First-principles data

compound; system; theory; remark; result
a free-standing (111) film of 5 cation layers cut from cubic (Fm-3m) HfO2; with 2 H2O taken up on each face per 44 Å² cell; r2SCAN+rVV10; "not checked against measurements; the film left that phase as it relaxed, and what it became depends on the search"; "surface excess energy per unit area relative to the parent crystal and gaseous H2O at 0 K, averaged over both sides 0.114 J/m^2; relative energy ΔE taking the bulk m-phase (P21/c) and isolated H2O at 0 K as zero 234.4 meV per cation"
free-standing (011) slab of polar orthorhombic (Pca21) ZrO2 with 8 cation layers; polar axis c, with 1 × (O replaced by NH) on each face per 38 Å² cell, faces named by its polarization as cut; r2SCAN+rVV10; "not checked against measurements; the film left that phase as it relaxed, and what it became depends on the search"; "surface excess energy per unit area, averaged over the top and bottom surfaces and referenced to the crystal and free NH3 and H2O at 0 K 2.081 J/m^2; energy above the monoclinic bulk (space group P21/c), with NH3 and H2O referenced to the free molecules at 0 K 648.9 meV per cation"